{"compound": "La6Ni4RuAl3Sn", "space_group": "P-6m2, No. 187", "method": "r2SCAN", "colour CIELAB (L*)": 78, "colour CIELAB (a*)": 2, "colour CIELAB (b*)": -1, "colour CIELAB (C*)": 2}
{"compound": "Ca2NiRuSn4", "space_group": "Amm2", "method": "r2SCAN", "colour CIELAB (L*)": 74, "colour CIELAB (a*)": -1, "colour CIELAB (b*)": -1, "colour CIELAB (C*)": 1}
{"compound": "Sc2MgC", "space_group": "P63/mmc", "method": "r2SCAN", "colour CIELAB (L*)": 72, "colour CIELAB (a*)": 1, "colour CIELAB (b*)": 5, "colour CIELAB (C*)": 5}
{"compound": "Sr2AgGa5", "space_group": "Cmcm, No. 63", "method": "r2SCAN", "colour CIELAB (L*)": 80, "colour CIELAB (a*)": 0.00, "colour CIELAB (b*)": -1, "colour CIELAB (C*)": 1}
{"compound": "W2RhPt", "space_group": "Pmm2", "method": "r2SCAN", "colour CIELAB (L*)": 78, "colour CIELAB (a*)": 1, "colour CIELAB (b*)": -1, "colour CIELAB (C*)": 2}
{"compound": "ScMgPdAg", "space_group": "F-43m, No. 216", "method": "r2SCAN", "colour CIELAB (L*)": 73, "colour CIELAB (a*)": 8, "colour CIELAB (b*)": 8, "colour CIELAB (C*)": 11}
{"compound": "ScPdIn", "space_group": "P-62m, No. 189", "method": "r2SCAN", "colour CIELAB (L*)": 79, "colour CIELAB (a*)": 4, "colour CIELAB (b*)": 9, "colour CIELAB (C*)": 10}
{"compound": "InSnTe3", "space_group": "C2/m", "method": "r2SCAN+rVV10", "colour CIELAB (L*)": 74, "colour CIELAB (a*)": -1, "colour CIELAB (b*)": -3, "colour CIELAB (C*)": 3}
{"compound": "AuSb2As", "space_group": "Cm", "method": "r2SCAN", "colour CIELAB (L*)": 90, "colour CIELAB (a*)": -2, "colour CIELAB (b*)": -1, "colour CIELAB (C*)": 2}
{"compound": "Ba3Cd2Sb4", "space_group": "C2/m, No. 12", "method": "r2SCAN+rVV10", "colour CIELAB (L*)": 72, "colour CIELAB (a*)": -1, "colour CIELAB (b*)": 0.00, "colour CIELAB (C*)": 1}
{"compound": "Sr3Mg4Au4", "space_group": "Immm, No. 71", "method": "r2SCAN", "colour CIELAB (L*)": 86, "colour CIELAB (a*)": 2, "colour CIELAB (b*)": 8, "colour CIELAB (C*)": 8}
{"compound": "FeNi6As", "space_group": "P4/mmm, No. 123", "method": "r2SCAN", "colour CIELAB (L*)": 85, "colour CIELAB (a*)": 1, "colour CIELAB (b*)": 3, "colour CIELAB (C*)": 3}
{"compound": "Sr2AgIn2", "space_group": "Amm2, No. 38", "method": "r2SCAN", "colour CIELAB (L*)": 74, "colour CIELAB (a*)": 7, "colour CIELAB (b*)": 0.00, "colour CIELAB (C*)": 7}
{"compound": "Ca3LaZn8", "space_group": "P3m1", "method": "r2SCAN", "colour CIELAB (L*)": 86, "colour CIELAB (a*)": 1, "colour CIELAB (b*)": 0.00, "colour CIELAB (C*)": 1}
{"compound": "Er5S7", "space_group": "C2/m", "method": "r2SCAN", "colour CIELAB (L*)": 45, "colour CIELAB (a*)": 1, "colour CIELAB (b*)": -9, "colour CIELAB (C*)": 9}
{"compound": "La2MgNi2Al3", "space_group": "Cm, No. 8", "method": "r2SCAN", "colour CIELAB (L*)": 80, "colour CIELAB (a*)": -1, "colour CIELAB (b*)": 2, "colour CIELAB (C*)": 3}